Computed values

HSE06 gives a Cl$_{\mathrm{O}}$-V$_{\mathrm{Al}}$ pair in sapphire (Al$_{2}$O$_{3}$) (charge +1, spin 1/2, about C1 symmetry, nucleus: Al with 6 O at 1.81 to 2.01 Å, 1.92 Å from the atom with the most spin) (remark: the ground state is unsure; the isotropic part lacks core polarization) a ²⁷Al principal hyperfine constant A$_{ii}$ (smallest in magnitude) of -15.4 MHz, an intermediate-magnitude principal component of A(²⁷Al) of -18.1 MHz and a principal ²⁷Al hyperfine coupling of largest magnitude of -18.4 MHz.
HSE06 predicts that Ge$_{\mathrm{Al}}$ in w-AlN (charge 0, spin 1/2, about Cs symmetry, nucleus: Al with 4 N at 1.89 to 1.90 Å, 5.2 Å from the atom with the most spin) (remark: this charge is never the stable one; rough, as it's sensitive to the k-mesh; the isotropic part lacks core polarization) has a ²⁷Al principal hyperfine constant A$_{ii}$ (smallest in magnitude) of 8.33 MHz, an intermediate-magnitude principal component of A(²⁷Al) of 8.61 MHz and a principal ²⁷Al hyperfine coupling of largest magnitude of 9.24 MHz.
HSE06 gives Al$_{\mathrm{In}}$ in bixbyite In$_{2}$O$_{3}$ (No. 206) (charge +1, spin 1/2, on the In site with 6 O at a mean 2.19 Å, about C2 symmetry, nucleus: Al with 6 O at 1.93 to 2.00 Å, part of the defect, 1.93 Å from the atom with the most spin) (remark: the isotropic part lacks core polarization) a ²⁷Al principal hyperfine constant A$_{ii}$ (smallest in magnitude) of -29.9 MHz, an intermediate-magnitude principal component of A(²⁷Al) of -30.7 MHz and a principal ²⁷Al hyperfine coupling of largest magnitude of -31.9 MHz.